{"compound": "tetragonal HgCd2ZnSe4", "space_group": "I-42m, no. 121", "system": "temperature: 400", "method": "r2SCAN+rVV10", "lattice thermal conductivity in its best direction at 400 K by the Boltzmann equation in r2SCAN [W/(m K)]": 1.00, "mean lattice thermal conductivity with one isotope of each element at 400 K by the Boltzmann equation in r2SCAN [W/(m K)]": 0.99, "share of the heat-carrying phonons' scattering that is by four-phonon collisions at 400 K by the Boltzmann equation in r2SCAN [%]": 39.9, "free path beyond which half of the heat is carried at 400 K by the Boltzmann equation in r2SCAN [nm]": 13.5, "lattice thermal conductivity along a at 400 K by the Boltzmann equation in r2SCAN [W/(m K)]": 0.98, "lattice thermal conductivity along b at 400 K by the Boltzmann equation in r2SCAN [W/(m K)]": 0.98}
{"compound": "triclinic Rb9In4As7", "space_group": "P-1, no. 2", "system": "temperature: 400", "method": "r2SCAN+rVV10", "lattice thermal conductivity in its best direction at 400 K by the Boltzmann equation in r2SCAN [W/(m K)]": 0.35, "mean lattice thermal conductivity with one isotope of each element at 400 K by the Boltzmann equation in r2SCAN [W/(m K)]": 0.32, "share of the heat-carrying phonons' scattering that is by four-phonon collisions at 400 K by the Boltzmann equation in r2SCAN [%]": 17.1, "free path beyond which half of the heat is carried at 400 K by the Boltzmann equation in r2SCAN [nm]": 9.5, "lattice thermal conductivity along a at 400 K by the Boltzmann equation in r2SCAN [W/(m K)]": 0.34, "lattice thermal conductivity along b at 400 K by the Boltzmann equation in r2SCAN [W/(m K)]": 0.30}
{"compound": "B1 magnesia", "system": "temperature: 400, grain: 20", "method": "DFT-r2SCAN", "lattice thermal conductivity in its best direction at 400 K by the Boltzmann equation in r2SCAN [W/(m K)]": 41.32, "mean lattice thermal conductivity with one isotope of each element at 400 K by the Boltzmann equation in r2SCAN [W/(m K)]": 45.19, "share of the heat-carrying phonons' scattering that is by four-phonon collisions at 400 K by the Boltzmann equation in r2SCAN [%]": 14.4, "free path beyond which half of the heat is carried at 400 K by the Boltzmann equation in r2SCAN [nm]": 26.6, "lattice thermal conductivity along a at 400 K by the Boltzmann equation in r2SCAN [W/(m K)]": 41.32, "lattice thermal conductivity along b at 400 K by the Boltzmann equation in r2SCAN [W/(m K)]": 41.32}
{"compound": "K2NaTlZn6O8", "space_group": "P21", "system": "temperature: 400", "method": "DFT-r2SCAN", "lattice thermal conductivity in its best direction at 400 K by the Boltzmann equation in r2SCAN [W/(m K)]": 1.20, "mean lattice thermal conductivity with one isotope of each element at 400 K by the Boltzmann equation in r2SCAN [W/(m K)]": 0.98, "share of the heat-carrying phonons' scattering that is by four-phonon collisions at 400 K by the Boltzmann equation in r2SCAN [%]": 14.4, "free path beyond which half of the heat is carried at 400 K by the Boltzmann equation in r2SCAN [nm]": 5.9, "lattice thermal conductivity along a at 400 K by the Boltzmann equation in r2SCAN [W/(m K)]": 0.79, "lattice thermal conductivity along b at 400 K by the Boltzmann equation in r2SCAN [W/(m K)]": 0.97}